Calculated properties

| crystal | symmetry | system | method | absorption coefficient at 193 nm on HSE06's bands [per μm] | electronic permittivity by independent particles on HSE06's bands | Abbe number on HSE06's bands |
|---|---|---|---|---|---|---|
| Ba$_{3}$SeO$_{6}$ | C2/m, no. 12 | wavelength: 193 | HSE06 with independent particles | 22.81 | 3.64 | 43.2 |
| ordered Mg$_{0.5}$Cd$_{0.5}$O | Pna2$_{1}$, no. 33 | wavelength: 193 | HSE06 with independent particles | 27.36 | 3.32 | 13.0 |
| gallium vanadium oxide GaVO$_{4}$ | Cmcm, no. 63 | wavelength: 193 | HSE06 with independent particles | 49.11 | 4.04 | 29.8 |
| magnesium nickel oxide Mg$_{3}$NiO$_{4}$ | R$\bar{3}$m, no. 166 | wavelength: 193 | HSE06 with independent particles | 15.17 | 3.14 | 51.5 |